Calculated properties

* the aqueous cleavage of the Si-N bond of Si(NHSiH3)(OH)2-NHSiH3 (a cluster model of silicon nitride) by HF2⁻ with NH4⁺, 3 further explicit waters, etchant at 1 mol/L, its parts already together, associative path: ωB97M-V/SMD//B3LYP-D4 (remark: this method missed its lab check) G_rel of the product complex (25 °C, reference: infinitely separated reactants) -18.8 kJ mol⁻¹
* aqueous cleavage of the Ge-O bond of Ge(GeH3)2(OH)-OGeH3 (a cluster model of germanium's native oxide) by acid hydrolysis with H3O⁺, 3 additional explicit water molecules, 1 M etchant, associative mechanism: LC-ωPBE-D3(BJ)/SMD//B3LYP-D4 (remark: this method missed its lab check; the change with temperature is unreliable) log10 of the per-bond transition state theory rate in s⁻¹ at 80 °C in 1 M etchant 5.8, log10 of the per-bond transition state theory rate in s⁻¹ at 160 °C in 1 M etchant 5.3
* H12Si108 model of a-Si:H with 10% H, reaction Si-Si + CH3OH → Si-OCH3 + H-Si of one molecule with one Si-Si bond, at one 2.43 Å bond picked for a low product, with the attacked Si bonded to 4 Si, and the leaving Si to 4 Si at angles of 62°, 91° and 119° to the bond: r2SCAN+rVV10 (remark: this method missed its lab check on reaction energies; a learned potential made the glass; some cells of the glass have a lower form) Δ_rG at 25 °C and gas partial pressures of 1 bar each -0.75 eV, Δ_rG at 400 °C and gas partial pressures of 1 bar each 0.00 eV, Δ_rG at 900 °C and gas partial pressures of 1 bar each 0.96 eV
* trisilylamine adsorbed on bare monoclinic HfO2(001), adsorbed as the whole molecule, 0.95 per square nanometre: r2SCAN+rVV10 (remark: not checked against measurements; the surface is metastable, as it has a lower form; at best metastable, as a reacted form is lower in r2SCAN+rVV10; a bond of the surface opens) E_slab+ads − E_slab − E_ads,free -2.05 eV
* gas-phase abstraction NbH3Cp2 + Cl → NbH2Cp2 + HCl: PBE0-D3(BJ)//ωB97X-D3(BJ) (remark: the same calculation in ωB97M-V missed its lab check on transition metals' reaction enthalpies) enthalpy change from reactants to products at 298 K -176.1 kJ mol⁻¹
* hydroxylated rutile SnO2(110) with 4.7 terminal and 4.7 bridging OH per nm², Zn atom (in C2H5Zn; bonded to C, and to 2 O of the surface) of the adsorbed product of the step O-H* + ZnEt2 → O-ZnEt* + C2H6, at a coverage of 0.78/nm²: r2SCAN ΔSCF on r2SCAN+rVV10 geometries (remark: not checked against measurements; the product may have lower forms) ΔE_B(Zn 2p3/2) relative to Zn bonded to 2 C in gas-phase DEZ -1.19 eV, initial-state part of the Zn 2p3/2 shift (relative to Zn bonded to 2 C in gaseous ZnEt2) -0.27 eV, final-state (screening) part of the Zn 2p3/2 shift (relative to Zn bonded to 2 C in gaseous ZnEt2) -0.92 eV
* CH3C(C)OH* → CH2C(C)OH* + H* on Ir(100): optB88-vdW//rev-vdW-DF2 (remark: the same calculation in rev-vdW-DF2 missed its lab check) forward activation barrier from the adsorbed reactant 1.06 eV
* amorphous In-Ga-Zn oxide (In:Ga:Zn = 2:3:1), O atom (bonded to 2 In, 1 Ga and 1 Zn; 2.64 Å from the defect) at interstitial H (charge -1; as H on metal; nearest metals Ga at 1.6 Å, Ga at 2.3 Å, Ga at 2.5 Å, Ga at 2.7 Å and Ga at 3.0 Å): HSE06 on r2SCAN geometries (remark: such values missed their lab check; a learned potential made the glass; usually not the lowest form at this charge) ¹⁷O quadrupole coupling constant (C_Q) 3.53 MHz
* ZnInGaO4 (R3m), Sn on Zn's site, ordered model, charge +2: r2SCAN + T-matrix (remark: not checked against measurements; the defect's scattering is probably a little low; a charged defect's resonance can depend on the cell's size; the real, disordered material conducts heat much less well) lowest phonon resonance frequency (sharp or broad resonance) in the scattering phase shifts 5.0 THz
* scission of the In-O linkage in In(OH)2(H2O)-OSn(OH)3, a cluster model for an oxide containing In, Ga, Zn or Sn such as IGZO or ITO, by HF in water, 3 added explicit waters, c(etchant) = 1 mol/L, via initial addition of the new group to the metal: PBE0-D3(BJ)/SMD//B3LYP-D4 (remark: this method missed its lab check; includes the metal's uptake of water; the metal may hold too few waters; forms with a further bridge, which can be much lower, were left out) free energy of the pre-reaction complex with respect to the isolated reactants at 25 °C -85.1 kJ mol⁻¹, Gibbs activation energy ΔG‡ of TS1 measured from the separate reactants (2 H transfers with formation of the In-F bond, 25 °C) -54.0 kJ mol⁻¹, relative free energy of TS2 at 25 °C (In-O cleavage, separated reactants taken as zero) -58.9 kJ mol⁻¹
* ordered Hf0.5Zr0.5O2 (Pc), Mg_Hf–N_O complex, polar orthorhombic phase, Hf and Zr in alternate (001) planes, charge +2, spin 1/2, on the O site with 2 Hf and 1 Zr at a mean 2.11 Å, about C1 symmetry, nucleus: O with 2 Hf at 2.10 to 2.36 Å and 2 Zr at 2.22 Å, 3.64 Å from the atom with the most spin: r2SCAN on HSE06 geometries ¹⁷O quadrupole coupling constant 0.96 MHz, N↑ − N↓ in the atom's Voronoi cell 0.008 electrons
* one H2 molecule on free-standing pristine monolayer 1H-MoTe2, in its physisorption well: r2SCAN+rVV10 COM distance from the sheet midplane 5.42 Å, tilt of the molecule's axis away from the membrane normal 8 °, Bader charge q of the molecule -0.01 e, shortest contact distance d_min from H in the molecule to Te in the sheet 3.74 Å, hydrogen-hydrogen bond length in the molecule 0.743 Å, maximum displacement magnitude u_max among sheet atoms 0.00 Å
* amorphous InGaO_x (In/Ga = 1/5), O atom (bonded to 3 Ga; 3.61 Å from the defect) at interstitial H (charge -1; as a hydroxyl; nearest metals Ga at 2.3 Å, Ga at 2.6 Å, In at 2.7 Å, Ga at 2.8 Å and Ga at 3.1 Å): DFT-r2SCAN (remark: such values missed their lab check; a learned potential made the glass; metals trap two of the electrons, and in HSE06 such forms are almost never as stable as charge +1) ¹⁷O quadrupole coupling constant (C_Q) 6.00 MHz, asymmetry η_Q of the quadrupole coupling tensor 0.23
* (101) surface of α-cristobalite SiO2 with 4.9 Q³ silanols per nm², reaction O-Si(SiCl3)Cl(OH)* + H2O → O-Si(SiCl3)(OH)2* + HCl (co-reactant's ligand exchange; following O-H* + Si2Cl6 → O-Si(SiCl3)Cl2* + HCl and then O-Si(SiCl3)Cl2* + H2O → O-Si(SiCl3)Cl(OH)* + HCl; the grafted Si is bonded to one O of the surface; SiCl3 = trichlorosilyl), periodic cell with a 1.63 nm² cross section: transition-state theory on RPBE//r2SCAN+rVV10 (remark: r2SCAN+rVV10 missed its lab check on barriers; a higher saddle may lie on the way; a lower path may exist) log10 of the rate constant (s⁻¹) for reaction from the adsorbed state at 300 °C 1.1, log10 of the rate constant (s⁻¹) for reaction from the adsorbed state at 400 °C 2.6
* the gas-phase oxidative addition Ir(Me-amd)(CO)2 + Si2H6 → Ir(Me-amd)(SiH3)2(CO)2, Me-amd: N,N'-dimethylacetamidinate: transition-state theory with Eckart tunneling on r2SCAN-D4//ωB97X-D3(BJ) (remark: the same calculation in ωB97M-V missed its lab check on rates; may be far slower at low pressure) common logarithm of the high-pressure limiting rate coefficient in cm³ molecule⁻¹ s⁻¹ at 100 °C -20.7, common logarithm of the high-pressure limiting rate coefficient in cm³ molecule⁻¹ s⁻¹ at 200 °C -19.5, common logarithm of the high-pressure limiting rate coefficient in cm³ molecule⁻¹ s⁻¹ at 300 °C -18.7, common logarithm of the high-pressure limiting rate coefficient in cm³ molecule⁻¹ s⁻¹ at 400 °C -18.1
* H* on Al/Sc-terminated Al3Sc(111) with 8.6 CH3* per nm², simulation cell of 1.16 nm² in the surface plane: rev-vdW-DF2 (remark: this method missed its lab check on clean surfaces) formation energy referenced to gas-phase H2 -0.30 eV, change in E_ads with respect to the pristine surface (positive = less strongly bound) 0.13 eV
* clean Cu(100) surface, surface Cu atom (bonded to 8 Cu, and to Si of the adsorbate; level with the adsorbate-free surface's top heavy atom; one of 2 alike) beside reacted Si2Cl6 (split into Cl5Si2 (on Cu) and Cl (on Cu)), at a coverage of 0.99/nm²: r2SCAN ΔSCF on r2SCAN+rVV10 geometries (remark: its lab check passed, but had no case like this; other products may be lower) Cu 2p3/2 core-level binding energy relative to E_F (calibrated against one experimental peak) 932.88 eV, Cu 2p3/2 relative binding energy (substrate line set to zero) 0.07 eV, initial-state contribution to the Cu 2p3/2 core-level shift relative to the substrate peak -0.03 eV, final-state contribution to the Cu 2p3/2 core-level shift relative to the substrate peak 0.10 eV
* the aqueous cleavage of the Si-N bond of SiF3-N(SiH3)2 (a cluster model of silicon nitride) by water, 4 further explicit waters, in pure water, associative path: ωB97M-V/C-PCM//B3LYP-D4 (remark: this method missed its lab check; ωB97M-V's Si-N barriers are far below those from measured etch rates) Gibbs energy of activation at 25 °C taken as the largest increase from the reactants or any preceding minimum 41.7 kJ mol⁻¹, lg(k/s⁻¹) per bond from Eyring theory in pure H2O at 25 °C 5.5
* reaction TaF5* → TaF4* + F* on Si-terminated TaSi2(10-12) precovered with 6.5 CH3 per nm², simulation cell of 1.53 nm² in the surface plane: optB88-vdW//rev-vdW-DF2 (remark: the same calculation in rev-vdW-DF2 missed its lab check on clean surfaces' barriers; the surface itself rearranges; the layer rearranges into a higher form than its reference, and a lower one may exist; getting through the layer probably has a higher barrier) forward activation barrier from the adsorbed reactant 0.60 eV, transition-state level on the energy profile, with the gas-phase reactant as zero 0.01 eV
* sapphire (Al2O3), F_O–H_i complex, N↑ − N↓ equivalent to 0 μB at q = +2 and 1 μB at q = +1, higher-lying local minimum at q = +2: HISS (remark: one charge is never the lowest (negative U); the pair isn't bound at some charges; such values missed their lab check) vertical absorption energy for exciting an electron from the defect at charge +1 to the conduction band 7.98 eV, classical (Franck-Condon) emission energy for radiative hole capture at charge +1 1.47 eV
* wurtzite GaN (P63mc), Fe on Ga's site next to interstitial Be, charge +1, spin 2, about Cs symmetry, nucleus: Ga with 4 N at 1.88 to 2.02 Å and 1 Be at 2.27 Å, 3.6 Å from the atom with the most spin, mean of 2 alike: DD-PBE0 on HSE06 geometries nuclear quadrupole coupling constant (NQCC) of gallium-69 35.9 MHz, N↑ − N↓ in the atom's Voronoi cell 0.005 electrons
* interface-adjacent H interstitial at the coherent In0.5Ga0.5P/GaAs(001) heterointerface, 5.3 Å into In0.5Ga0.5P from interface 1, bonded to 1 P in charge state +1 and to 1 Ga in charge state -1: DFT-r2SCAN (remark: one site in one model; shallow levels aren't counted; its depth differs with its charge) equilibrium charge state with E_F = E_VBM of GaAs 1 e, stable charge state at the CBM of GaAs -1 e
* amorphous InZnO_x (In/Zn = 1/1), Zn atom (neighbours O at 1.88, 1.90 and 2.03 Å; H at 1.65 Å; nearest metal Zn at 2.90 Å; 1.65 Å from the defect) at an O vacancy holding one H (charge +1; as H on metal; the missing O was bonded to 1 In and 2 Zn; nearest metals Zn at 1.8 Å, In at 2.1 Å, Zn at 2.4 Å, Zn at 3.4 Å and Zn at 3.5 Å): DFT-r2SCAN (remark: not checked against measurements; a learned potential made the glass; the structure isn't a minimum in HSE06; without the cell's charged background, about 0.2 eV higher per unit of positive charge; with the core hole its sign may differ) Zn 1s BE shift (initial state only) vs. mean Zn BE of the defect-free film 0.77 eV, change in the atom's initial-state Zn 1s binding energy on introducing the defect 1.07 eV
* NbI5 adsorbed on Si-terminated NbSi2(10-12) precovered with 3.3 N(CH3)2 per nm², 1.53 nm² cell: rev-vdW-DF2 (remark: the search may have missed a lower arrangement of the layer) net charge of the adsorbed species by Bader analysis -0.76 e, change in work function due to adsorption 1.16 eV, largest harmonic frequency of the adsorbed species 210 cm⁻¹
* amorphous In-Ga-Zn oxide (In:Ga:Zn = 1:2:1), Ga atom (bonded to 4 O; 3.40 Å from the defect) at an O vacancy (charge +2; the missing O was bonded to 1 In and 3 Ga; nearest metals In at 2.0 Å, Ga at 2.3 Å, Ga at 2.3 Å, Ga at 2.6 Å and Ga at 3.4 Å): HSE06 on r2SCAN geometries (remark: such values missed their lab check; a learned potential made the glass; includes a lasting rearrangement of the glass) ⁷¹Ga C_Q 9.5 MHz
* amorphous InGaO_x (In/Ga = 2/1), Ga atom (bonded to 4 O; 2.64 Å from the defect) at interstitial H (charge +1; as a hydroxyl; nearest metals In at 2.5 Å, In at 2.6 Å, Ga at 2.6 Å, In at 3.0 Å and In at 3.3 Å): LAK on r2SCAN geometries (remark: such values missed their lab check; a learned potential made the glass) ⁷¹Ga C_Q 5.8 MHz
* beta-Ga2O3, C_O–Ge_Ga complex, lowest-energy structure taken separately for each charge: DFT-HSE06 (remark: not checked against measurements) trace of the relaxation volume tensor for q = +1, E_F at the VBM 4.0 Å³, defect relaxation volume in charge state +1 at E_F = E_CBM 11.4 Å³, rate of change of the formation energy with equibiaxial tensile strain in (001), charge +1, Fermi level at the top of the valence band -228 meV/%, dE_f/dε (uniaxial stress ∥ [100], tensile ε > 0, q = +1, E_F = E_VBM) -96 meV/%
* Y2O3 in non-crystalline form, reaction Y-O + NH3 → Y-NH2 + H-O of one molecule with one Y-O bond, reaction at one typical 2.16 Å bond, where the attacked Y has 6 O ligands and the departing O binds 4 Y at 87°, 100° and 105° to that bond: r2SCAN on r2SCAN+rVV10 geometries (remark: the same calculation in r2SCAN+rVV10 missed its lab check on reaction energies; a learned potential made the glass; other bonds change too; the search is unsure in glasses with a metal; the attacked bond doesn't fully break; includes a lasting rearrangement of the glass; includes a settling of the glass itself) ΔE_r with respect to the isolated gas molecule and the empty glass host (exothermic if < 0) 1.01 eV
* Ni2Si (Pnma), Sc on Ni's site, the lowest of the inequivalent sites: PBEsol on r2SCAN geometries (remark: not checked against measurements) solution energy of Sc relative to bulk Sc and bulk Ni 0.60 eV
* c-BN, Co_B, charge +1, spin 1/2, about Cs symmetry, nucleus: N with 4 B at 1.54 to 1.57 Å, 3.97 Å from the atom with the most spin: r2SCAN on HSE06 geometries (remark: in a test radical the isotropic part was over 25% off the all-electron value) isotropic part of the nitrogen-14 hyperfine tensor 5.17 MHz, ¹⁴N anisotropic hyperfine constant b (A∥ = a + 2b) 1.12 MHz
* the gas-phase reaction LaCp2(nPr) → LaCp2 + nPr: a collision-limit estimate on CCSD(T)//PBE0-D3(BJ) (remark: not checked against measurements; a large T1 diagnostic) upper bound on log10(k∞/s⁻¹) at 200 °C -9.4, upper bound on log10(k∞/s⁻¹) at 300 °C -4.2, upper bound on log10(k∞/s⁻¹) at 400 °C -0.5
* Ruddlesden-Popper Sr4Hf3O10, (001) film at 0% biaxial strain, space group P21/c: r2SCAN+rVV10 (remark: not checked against measurements; the Ruddlesden-Popper cell can't hold tilts that may lower it) mean Sr–X distance (X = bonded atom) 2.654 Å, minimum Sr bond distance d_min 2.428 Å, Sr-site ECoN 7.4, maximum displacement of strontium atoms from their ideal sites 0.16 Å, mean Hf–X distance (X = bonded atom) 2.076 Å, minimum Hf bond distance d_min 2.063 Å